At the r2SCAN+rVV10 level, Cs2Au3Sb4 (Fmmm) shows an unscreened intraband plasma energy of 2.50 eV, a minimum unscreened plasma energy over polarizations of 0.89 eV, a lowest plasmon frequency of 9.04 eV, a percentage of solar radiation absorbed by an opaque slab of 61 %, a visible transmittance T_vis at a film thickness of 10 nm of 32 % and a width of the hyperbolic frequency range of 0.38 eV.

According to DFT-r2SCAN, ZnTiZr2N (#123) has an unscreened intraband plasma energy of 3.06 eV, a lowest plasmon frequency of 16.04 eV, a percentage of solar radiation absorbed by an opaque slab of 48 %, a visible transmittance T_vis at a film thickness of 10 nm of 22 %, a width of the hyperbolic frequency range of 0.00 eV and a mean interband ε″ (800–2500 nm) of 25.

At the DFT-r2SCAN level, Mg2InAl (I4/mmm) shows an unscreened intraband plasma energy of 9.26 eV, a minimum unscreened plasma energy over polarizations of 8.57 eV, a lowest plasmon frequency of 12.30 eV, a plasmonic FOM (−Re ε/Im ε) at 633 nm of 0.92, a percentage of solar radiation absorbed by an opaque slab of 18 % and a visible transmittance T_vis at a film thickness of 10 nm of 10 %.

At the DFT-r2SCAN level, AlNi6Co (#123) shows an unscreened intraband plasma energy of 4.86 eV, a minimum unscreened plasma energy over polarizations of 4.21 eV, a plasmonic FOM (−Re ε/Im ε) at 633 nm of 0.49, a percentage of solar radiation absorbed by an opaque slab of 30 %, a visible transmittance T_vis at a film thickness of 10 nm of 18 % and a mean interband ε″ (800–2500 nm) of 59.

According to DFT-r2SCAN, Ti3TaN4 (Pm-3m) has an unscreened intraband plasma energy of 8.58 eV, a lowest plasmon frequency of 16.13 eV, a plasmonic FOM (−Re ε/Im ε) at 633 nm of 5.4, a percentage of solar radiation absorbed by an opaque slab of 17 %, a visible transmittance T_vis at a film thickness of 10 nm of 60 % and a mean interband ε″ (800–2500 nm) of 9.8.

At the DFT-r2SCAN level, Zn11MgSr (#12) shows an unscreened intraband plasma energy of 5.63 eV, a minimum unscreened plasma energy over polarizations of 4.88 eV, a lowest plasmon frequency of 11.50 eV, a plasmonic FOM (−Re ε/Im ε) at 633 nm of 0.83, a percentage of solar radiation absorbed by an opaque slab of 23 % and a visible transmittance T_vis at a film thickness of 10 nm of 13 %.

According to DFT-r2SCAN, Ga12Mg (#204) has an unscreened intraband plasma energy of 9.06 eV, a lowest plasmon frequency of 13.71 eV, a plasmonic FOM (−Re ε/Im ε) at 633 nm of 2.7, a percentage of solar radiation absorbed by an opaque slab of 9 %, a visible transmittance T_vis at a film thickness of 10 nm of 10 % and a mean interband ε″ (800–2500 nm) of 102.

According to r2SCAN+rVV10, La3Sb (Pm-3m) has an unscreened intraband plasma energy of 4.95 eV, a lowest plasmon frequency of 10.69 eV, a plasmonic FOM (−Re ε/Im ε) at 633 nm of 0.82, a percentage of solar radiation absorbed by an opaque slab of 32 %, a visible transmittance T_vis at a film thickness of 10 nm of 36 % and a mean interband ε″ (800–2500 nm) of 47.

According to DFT-r2SCAN, RhNiTa2 (#139) has an unscreened intraband plasma energy of 6.28 eV, a minimum unscreened plasma energy over polarizations of 6.12 eV, a lowest plasmon frequency of 15.47 eV, a plasmonic FOM (−Re ε/Im ε) at 633 nm of 0.29, a percentage of solar radiation absorbed by an opaque slab of 34 % and a visible transmittance T_vis at a film thickness of 10 nm of 17 %.

According to DFT-r2SCAN, ZnRh2Ru (#123) has an unscreened intraband plasma energy of 5.90 eV, a minimum unscreened plasma energy over polarizations of 4.69 eV, a plasmonic FOM (−Re ε/Im ε) at 633 nm of 0.35, a percentage of solar radiation absorbed by an opaque slab of 26 %, a visible transmittance T_vis at a film thickness of 10 nm of 10 % and a width of the hyperbolic frequency range of 0.00 eV.

According to DFT-r2SCAN, LaHfCu10 (Pmmm) has an unscreened intraband plasma energy of 4.59 eV, a minimum unscreened plasma energy over polarizations of 3.76 eV, a lowest plasmon frequency of 12.09 eV, a plasmonic FOM (−Re ε/Im ε) at 633 nm of 0.49, a percentage of solar radiation absorbed by an opaque slab of 33 % and a visible transmittance T_vis at a film thickness of 10 nm of 35 %.

According to DFT-r2SCAN, ZnVNbTi (#99) has an unscreened intraband plasma energy of 3.12 eV, a minimum unscreened plasma energy over polarizations of 2.70 eV, a lowest plasmon frequency of 17.59 eV, a percentage of solar radiation absorbed by an opaque slab of 41 %, a visible transmittance T_vis at a film thickness of 10 nm of 21 % and a width of the hyperbolic frequency range of 0.00 eV.